With DFT-PBE, we obtain for trigonal GeVCSn (No. 156) (remark: doubtful: it includes the strain energy of another functional's geometry) an enthalpy of formation of 0.74 eV atom⁻¹.